Q: What does r2SCAN+rVV10 give for the band of the symmetric Mo-Cl stretch of Cl bonded to Mo (mixed with the skeletal bend at Mo bonded to two Cl and three O; torsion of OH bonded to Si; one mode per cell) at the reacting site after the step O-MoOCl3* + H2O → O-MoOCl2(OH)* + HCl (earlier: MoOCl4 binds at O-H and loses Cl as HCl) on hydroxylated (101) face of α-cristobalite SiO₂ with 4.9 OH nm⁻² present as single silanols (1.6 nm² per periodic cell) (remark: such values missed their lab check in r2SCAN+rVV10; the product may have lower forms; less sure, as it couples to atoms that were held)?
A: The harmonic normal-mode frequency is 364 cm-1 and the ν̃_harm with H replaced by ²H is 363 cm-1.

Q: What does HSE06 on r2SCAN geometries give for an O atom (bonded to 1 Ga and 2 Zn at 1.84 to 1.96 Å) in gallium zinc oxide (amorphous, 1 Ga per 1 Zn) (defect-free, melt-quenched sample 3) (remark: such values missed their lab check; a learned potential made the glass)?
A: The ¹⁷O quadrupole coupling constant (C_Q) is 3.63 MHz.

Task: estimate the HSE06 result for Cl substituting for O neighboring C substituting for Al in sapphire (Al₂O₃) (charge +1, spin 1/2, about C1 symmetry, nucleus: O with 1 C at 1.35 Å and 2 Al at 1.87 to 2.17 Å, 1.35 Å from the atom with the most spin).
Answer: oxygen-17 hyperfine interaction tensor eigenvalue closest to zero -12.8 MHz, intermediate-magnitude principal value of the ¹⁷O hyperfine tensor -14.2 MHz, largest-magnitude principal value of the ¹⁷O hyperfine tensor -45.4 MHz and A_iso^core(¹⁷O) 5.68 MHz

Q: What does r2SCAN + T-matrix and Boltzmann transport give for C substituting for Te in zinc-blende ZnTe (net charge -2 per defect, number density 1 x 10^20/cm^3, scattering by free charge carriers excluded) (remark: this method missed its lab check on dopants that give free carriers; the defect's scattering is probably a little low)?
A: The mean defect scattering rate of 0.5 THz phonons is 0.16 ns⁻¹, the mean defect scattering rate of 1 THz phonons is 2.9 ns⁻¹, the mean defect scattering rate of 1.5 THz phonons is 31 ns⁻¹ and the mean defect scattering rate of 2 THz phonons is 100 ns⁻¹.

Q: What does r2SCAN give for the Ga vacancy neighboring Be substituting for Ga in zinc-blende GaAs (spin magnetic moments of 3 and 2 μB in charge states -1 and -2, respectively, metastable in charge state -1) (remark: the spin is unsure; the pair isn't bound at some charges; such values missed their lab check)?
A: The ħω_eff, charge state q = -1, along the -1/-2 configuration coordinate is 11 meV, the Franck–Condon relaxation energy in charge state -2 after a vertical transition from charge state -1 is 0.15 eV, the dimensionless Huang–Rhys coupling constant S for the defect relaxing in charge state -2 from its charge -1 geometry is 10, the ħω_eff, charge state q = -2, along the -1/-2 configuration coordinate is 14 meV and the luminescence band width at 0 K for capture of an electron by the defect with charge -1 is 0.13 eV.

Task: estimate the LDA result for a bilayer of BiTeCl (Te-Bi-Cl from the bottom) midway between AbC AcB and AbC BaC stacking (stacking listed bottom to top, anions in uppercase) (remark: not checked against measurements).
Answer: relative stacking energy (AbC AcB set to zero) 16.07 meV per unit cell, vdW gap d_vdW (atomic plane to atomic plane) 3.003 Å and dipole potential step (upper vacuum relative to lower vacuum) -1692.4 mV

Task: estimate the DD-PBE0 on HSE06 geometries result for N substituting for O neighboring Li substituting for Ga in beta-Ga₂O₃ (charge +1, spin 1, on the Ga site with 4 O at a mean 1.84 Å and the O site with 3 Ga at a mean 1.91 Å, about C1 symmetry, nucleus: Ga with 4 O at 1.83 to 1.85 Å, 3.99 Å from the atom with the most spin) (remark: the isotropic part lacks core polarization).
Answer: isotropic hyperfine parameter a(⁶⁹Ga) 4.88 MHz and anisotropic part (A∥ − a_iso)/2 of the ⁶⁹Ga hyperfine interaction 0.69 MHz

Task: estimate the HSE06 on r2SCAN geometries result for an O atom (bonded to 2 In and 1 Ga; 3.33 Å from the defect) at an O vacancy holding two H (charge +2; as one H on metal and a hydroxyl; the missing O was bonded to 3 In and 1 Ga; nearest metals In at 2.0 Å, In at 2.2 Å, Ga at 2.4 Å, In at 2.8 Å and In at 3.8 Å) in indium gallium oxide (amorphous, 1 In per 1 Ga) (remark: such values missed their lab check; a learned potential made the glass).
Answer: ¹⁷O quadrupole coupling constant (C_Q) 5.05 MHz

Task: estimate the RPBE result for diffusion of the pair of substitutional Al and a vacancy on Si sites along the (112)[1-10] symmetric tilt grain boundary in C11b WSi2 (remark: not checked against measurements).
Answer: barrier height for diffusive migration along [11̄0] 2.12 eV, barrier height for diffusive migration along [111̄] 2.66 eV, migration barrier along the easiest direction, referenced to bulk 1.50 eV and migration barrier in the easiest direction minus the bulk's, plus the segregation energy 0.01 eV

Q: What does RPBE on rescaled r2SCAN geometries give for an unsupported (111) film with a thickness of 1.82 nm, made of cubic OsAl in Pm3̄m, #221 (21-atomic-layer slab, Al termination on both surfaces, 300 K, current ∥ [101̄]) (remark: not checked against measurements)?
A: The width-normalized ballistic conductance at ΔEF = -0.2 eV is 21.3 G₀/nm, the width-normalized ballistic conductance at ΔEF = -0.1 eV is 20.1 G₀/nm, the width-normalized ballistic conductance at ΔEF = +0.1 eV is 19.0 G₀/nm and the width-normalized ballistic conductance at ΔEF = +0.2 eV is 17.1 G₀/nm.

Q: What does ωB97X-D3(BJ) give for the transition state of the gas-phase silylation Ta((CH3)3CN)(N(CH3)2)3 + SiHCl3 → Ta((CH3)3CN)(N(CH3)2)2(SiCl3) + HN(CH3)2 (singlet pathway, elementary step 1 of 2)?
A: The scissile Ta–N bond distance is 2.11 Å, the Ta-N Mayer bond order (bond broken by the reaction) is 0.70, the scissile H–Si bond distance is 1.83 Å, the H-Si Mayer bond order (bond broken by the reaction) is 0.77, the d(Ta–Si) for the bond formed by the reaction is 4.39 Å and the Mayer bond order of the Ta–Si bond formed in the reaction is 0.04.

Task: estimate the DD-PBE0 on HSE06 geometries result for Pd substituting for Si in 4H-SiC in P6₃mc, #186 (4H polytype, charge +1, spin 1/2, on the hexagonal site of Si, about C3v symmetry, nucleus: Si with 4 C at 1.87 to 1.88 Å, 5.01 Å from the atom with the most spin, mean of 3 alike).
Answer: Voronoi atomic spin population ρ 0.015 electrons

Q: What does PBE0-D4//rev-vdW-DF2 give for solid Dy(hfac)3(C4H6N2)2 (C4H6N2 has SMILES Cn1ccnc1) (ordered representation of a disordered molecular crystal, in space group C2/c, primitive cell containing 2 formula units) (remark: the same calculation in rev-vdW-DF2 missed its lab check on differences between like compounds; melting and decomposition are ignored; this method overstates metal-organics' vapor pressures, on average over tenfold; the volume may be wrong, to judge by measurements; a very soft mode may overstate the entropy and pressure)?
A: The log10 vapour pressure (Pa) at 25 °C is -1.7, the log10 vapour pressure (Pa) at 75 °C is 1.8, the log10 vapour pressure (Pa) at 125 °C is 4.4, the log10 vapour pressure (Pa) at 175 °C is 6.5 and the solid–vapour equilibrium temperature at 1 Torr is 353 K.

Task: estimate the RPBE//rev-vdW-DF2 result for the reaction H2O* + O* → 2 OH* on Ni-terminated δ-Ni2Si(100) (axes b < a < c) precovered with 15.3 Si per nm² (slab cell with a surface area of 1.05 nm²) (remark: the top lies below the separated reactants or products).
Answer: activation energy of the reverse reaction from the separately adsorbed products 0.31 eV and change in transition-state energy from the clean surface, with both energies relative to the gas -1.55 eV

Q: What does HSE06 give for In_As in the vicinity of the HfO₂/InAs(001) (In-terminated) interface (depth 8.2 Å into InAs from interface 1 (top cation-terminated InAs(001)/HfO₂ interface), bonded to 4 In) (remark: one site in one model; one charge is only metastable; this method missed its lab check)?
A: The (-1/-2) charge transition level above the VBM of amorphous HfO₂ is 3.44 eV and the trap level (-1/-2) below EC of a-HfO₂ is 2.12 eV.

Task: estimate the LAK on r2SCAN geometries result for a Ga atom (bonded to 4 O; 3.90 Å from the defect) at an O vacancy with one H 2.7 Å away (charge -1; as H on metal; the missing O was bonded to 2 In and 1 Zn; the metals nearest to the vacant site are Zn at 1.7 Å, In at 1.7 Å, In at 2.3 Å, Zn at 3.2 Å and In at 3.3 Å) in low-density a-InGaZnO₄ (ρ = 5.53 g/cm³) (remark: such values missed their lab check; a learned potential made the glass; metals trap two of the electrons, and in HSE06 such forms are almost never as stable as charge +1).
Answer: gallium-71 quadrupolar coupling C_Q -14.4 MHz